Pb2TiMoO6 [Fm-3m] | DFT-LDA | mean density of states in a window of roughly ±0.2 eV centred on E<sub>F</sub> 0.408 states/eV per atom
W<sub>2</sub>VSi<sub>3</sub> [Cm, no. 8] | r2SCAN meta-GGA | mean density of states in a window of roughly ±0.2 eV centred on E<sub>F</sub> 0.464 states/eV per atom